Simulation summary

C32H32CuN2O10 (space group #2)
functional: r2SCAN+rVV10
Bader partial charge averaged over N sites: -1.31 e
Bader partial charge averaged over H sites: 0.18 e
Bader partial charge averaged over Cu sites: 1.16 e
Bader partial charge averaged over C sites: 0.26 e
Bader partial charge averaged over O sites: -1.26 e

In2Pd2Sc (space group #164)
functional: DFT-r2SCAN
Bader partial charge averaged over Sc sites: 1.62 e
Bader partial charge averaged over Pd sites: -1.09 e
Bader partial charge averaged over In sites: 0.27 e